DFT results

With r²SCAN, we obtain for MnNi$_3$S$_4$ (P-43m, cubic) an average DOS within approximately ±0.2 eV of the Fermi level of 0.509 states/eV per atom.
With optB86b-vdW, we obtain for Ta$_4$IrCu$_3$ (Pmmm, orthorhombic) an average DOS within approximately ±0.2 eV of the Fermi level of 0.756 states/eV per atom.
With GGA-PBEsol, we obtain for Ti$_2$Pd$_3$NiGe$_3$ (Amm2, orthorhombic) ((001) plane strained biaxially by -2.25%, remaining dimensions unchanged) an average DOS within approximately ±0.2 eV of the Fermi level of 0.909 states/eV per atom, a strain energy E$_s$ of 19.86 meV/atom and a direction-averaged in-plane stress σ$_{ip}$ (positive for tension) of -9.485 GPa.
Calculations on IrCo2RuSi4 (Pmmm) with GGA-PBEsol yield an average DOS within approximately ±0.2 eV of the Fermi level of 0.568 states/eV per atom.
Calculations on FePdS$_2$ (P-6m2, hexagonal) (under 4 GPa) with HISS yield an average DOS within approximately ±0.2 eV of the Fermi level of 0.270 states/eV per atom, a spin polarization around the Fermi energy of 64.99 % and a maximum spin magnetic moment on a single atom of 3.145 μB.
Calculations on In$_2$Cu$_2$Sn$_3$ (I4/mmm, tetragonal) with r²SCAN yield an average DOS within approximately ±0.2 eV of the Fermi level of 0.424 states/eV per atom.
Calculations on NbCoCu4 (F-43m) (+3% biaxial strain in the (001) plane) with DFT-LDA (remark: doubtful: the average over energy may be far from the value at the Fermi level itself, and can even change the other way) yield an average DOS within approximately ±0.2 eV of the Fermi level of 0.411 states/eV per atom.
With DFT-LDA, we obtain for MnPtPdSi (F-43m) (at 4 GPa) an average DOS within approximately ±0.2 eV of the Fermi level of 0.566 states/eV per atom, a Fermi-surface average of v$_F$ of 4.886 10⁵ m/s, a spin polarization around the Fermi energy of -25.69 % and a maximum spin magnetic moment on a single atom of 3.481 μB.
With GGA-PBEsol, we obtain for TaTiW4 (C2/m) (+1.6% uniaxial strain along [010], other dimensions held) an average DOS within approximately ±0.2 eV of the Fermi level of 0.693 states/eV per atom, a strain energy E$_s$ of 5.028 meV/atom and a σ$_{uniaxial}$ (tensile > 0) of 6.437 GPa.
With rev-vdW-DF2, we obtain for ZrTe$_3$ (Cmcm, orthorhombic) (under 4.5 GPa) an average DOS within approximately ±0.2 eV of the Fermi level of 0.307 states/eV per atom.
Calculations on IrMgIn3 (Pm-3m) (on the lattice of CoMgIn3) with AM05 yield an average DOS within approximately ±0.2 eV of the Fermi level of 0.434 states/eV per atom.
Calculations on ZrMn2Zn3 (P4/mmm) with optB86b-vdW (remark: not the ground state) yield an average DOS within approximately ±0.2 eV of the Fermi level of 0.581 states/eV per atom, a spin polarization around the Fermi energy of 8.59 % and a maximum spin magnetic moment on a single atom of 2.997 μB.
Calculations on MnPt$_2$Sb (I4/mmm, tetragonal) with optB86b-vdW+SOC yield an average DOS within approximately ±0.2 eV of the Fermi level of 0.552 states/eV per atom, a maximum spin magnetic moment on a single atom of 3.587 μB and a maximum absolute site-resolved orbital moment m$_{orb}$ of 0.011 μB.
Calculations on TaNiGa (Cmcm) with EV93 yield an average DOS within approximately ±0.2 eV of the Fermi level of 0.420 states/eV per atom.
Calculations on Cu$_2$Te$_2$Se (C2/m, monoclinic) with BEEF-vdW yield an average DOS within approximately ±0.2 eV of the Fermi level of 0.599 states/eV per atom.
With rMS-RPBEl, we obtain for YMnGe$_2$ (Cmcm, orthorhombic) (remark: not the ground state) an average DOS within approximately ±0.2 eV of the Fermi level of 0.457 states/eV per atom, a spin polarization around the Fermi energy of -17.02 % and a maximum spin magnetic moment on a single atom of 2.308 μB.
With GGA-PBEsol, we obtain for HfPd2In (P4/mmm) (+1.6% biaxial strain in the (001) plane) an average DOS within approximately ±0.2 eV of the Fermi level of 0.554 states/eV per atom, a Fermi-surface average of v$_F$ of 3.725 10⁵ m/s, a strain energy E$_s$ of 5.456 meV/atom and a direction-averaged in-plane stress σ$_{ip}$ (positive for tension) of 2.982 GPa.
Calculations on Fe$_5$Ge (P-3m1, trigonal) with SCAN yield an average DOS within approximately ±0.2 eV of the Fermi level of 0.619 states/eV per atom, a spin polarization around the Fermi energy of -46.09 % and a maximum spin magnetic moment on a single atom of 2.692 μB.
Calculations on Hf2Zr2O (P4/mmm) with r²SCAN yield an average DOS within approximately ±0.2 eV of the Fermi level of 0.681 states/eV per atom, a G$_{Hill}$ of 79.07 GPa, a polycrystalline Young's modulus (Hill) of 199.5 GPa, a c$_{11}$ of 219.4 GPa, a c$_{12}$ of 92.02 GPa and a c$_{13}$ of 104.6 GPa.
Calculations on UFe₄Si₄ (uranium iron silicide) (I4/m) (under biaxial strain of +2.4% in the (001) plane) with HSE (remark: not the ground state) yield an average DOS within approximately ±0.2 eV of the Fermi level of 0.263 states/eV per atom, a spin polarization around the Fermi energy of -19.29 % and a maximum spin magnetic moment on a single atom of 2.460 μB.
With DFT-LDA, we obtain for CaIrO$_3$ (P6$_3$22, hexagonal) (under 4 GPa) an average DOS within approximately ±0.2 eV of the Fermi level of 0.516 states/eV per atom.
With vdW-DF-cx, we obtain for Pd5Li2Sb (I4/mmm) (on the lattice of Pd5Cu2Sb) an average DOS within approximately ±0.2 eV of the Fermi level of 0.395 states/eV per atom.
With SOGGA, we obtain for Ni8Zn (I4/mmm) (-1% uniaxial strain along [110]) an average DOS within approximately ±0.2 eV of the Fermi level of 1.567 states/eV per atom, a spin polarization around the Fermi energy of -69.46 % and a maximum spin magnetic moment on a single atom of 0.493 μB.
With DFT-LDA, we obtain for Ta$_3$SiC (Cmcm, orthorhombic) an average DOS within approximately ±0.2 eV of the Fermi level of 0.417 states/eV per atom.
With v2-sregTM, we obtain for CrV2CN2 (I4/mmm) (on the lattice of CrNb2CN2) (remark: doubtful) an average DOS within approximately ±0.2 eV of the Fermi level of 0.597 states/eV per atom, a spin polarization around the Fermi energy of -36.74 % and a maximum spin magnetic moment on a single atom of 2.267 μB.
With r²SCAN, we obtain for Ti6CSe2 (C2/m) (-3.6% biaxial strain in the (001) plane) an average DOS within approximately ±0.2 eV of the Fermi level of 0.589 states/eV per atom, a strain energy E$_s$ of 30.43 meV/atom and a direction-averaged in-plane stress σ$_{ip}$ (positive for tension) of -9.661 GPa.
With r²SCAN, we obtain for Al$_5$N$_3$P$_2$ (I4/mmm, tetragonal) an average DOS within approximately ±0.2 eV of the Fermi level of 0.143 states/eV per atom.
Calculations on ε-TiO (ε$_{biax}$ = +1.5% in the (0001) plane) with AM05 (remark: doubtful: the average over energy may be far from the value at the Fermi level itself, and can even change the other way) yield an average DOS within approximately ±0.2 eV of the Fermi level of 0.161 states/eV per atom.
Calculations on WCuNi$_6$ (P4/mmm, tetragonal) with GGA-PBEsol yield an average DOS within approximately ±0.2 eV of the Fermi level of 0.771 states/eV per atom.
With GGA-PBEsol, we obtain for Co$_3$Ga$_2$In$_2$ (R-3m, rhombohedral) ((10-10) plane strained biaxially by +1.5%, remaining dimensions unchanged) an average DOS within approximately ±0.2 eV of the Fermi level of 0.884 states/eV per atom, a strain energy E$_s$ of 6.173 meV/atom and a direction-averaged in-plane stress σ$_{ip}$ (positive for tension) of 4.481 GPa.
Calculations on CaPdSn$_2$ (Cmcm, orthorhombic) (under 2 GPa) with r²SCAN yield an average DOS within approximately ±0.2 eV of the Fermi level of 0.316 states/eV per atom.
Calculations on Sn$_3$Ge$_3$Si$_2$ (R3m, rhombohedral) with BEEF-vdW yield an average DOS within approximately ±0.2 eV of the Fermi level of 0.118 states/eV per atom.